First-principles data

C$_3$Hf$_2$Mo in P6$_3$mc, [11$\bar{2}$0] axis strained uniaxially by +1.5% / PET-OMat-S (machine-learned potential) / atomic volume: 14.7 Å^3/atom
Ir$_2$MoNbO$_8$ in Pm / PBE / crystallographic density D$_x$: 8.503 g/cm³ / average nearest-neighbor distance ⟨d$_{NN}$⟩: 1.989 Å / cell length a: 4.661 Å / b lattice parameter: 3.161 Å / length of lattice vector c: 9.293 Å / angle β between the conventional lattice vectors a and c: 90.19 °
O$_6$PbSrTa$_2$ in P4/mmm, (110) in-plane biaxial strain of +1.5%, no out-of-plane cell relaxation / r²SCAN (remark: doubtful) / E(ε) − E(0): 7.923 meV/atom
normal spinel magnesium indate / PBE / atomic volume: 13.5 Å^3/atom
Co$_4$PdPt$_2$Rh in P2/m / WC / N(E) within ~0.2 eV of E$_F$: 1.108 states/eV per atom / spin polarization P close to the Fermi level: -57.80 % / maximum site-projected spin moment: 1.898 μ_B
CrHf$_2$N$_5$Nb$_2$ in R3m, -1.5% (0001) biaxial strain / PBEsol / out-of-plane strain normal to (0001): 1.458 %
Cd$_2$MgSe$_4$Zn in I$\bar{4}$, -1.2% (001) biaxial strain / PET-OMat-S (machine-learned potential) / E(ε) − E(0): 1.298 meV/atom / average in-plane normal stress (+ tensile, − compressive): -0.639 GPa
MoO$_9$W$_2$ in P4/mmm / r²SCAN (remark: doubtful: it includes the strain energy of another functional's geometry) / ΔE$_f$: -2.14 eV atom⁻¹
tin(IV) oxide (SnO$_2$) in P$\bar{3}$m1 / GW (G0W0@PBE) / calculated lowest direct band-gap energy E$_{dir}$: 3.203 eV; vs measured: SnO2 (P42/mnm): band gap = 3.62 eV (300 K)
AsB$_2$N in Cmm2 / GW (G0W0@PBE) / calculated lowest direct band-gap energy E$_{dir}$: 1.344 eV
NaCl-type neodymium monosulfide / PBE+U (remark: without LO-TO splitting) / highest Γ-point phonon frequency: 254 cm^-1
Cd4SSeTe2 in Pm, #6, at 1.5 GPa / PW91 / average electron effective mass: 0.06 m₀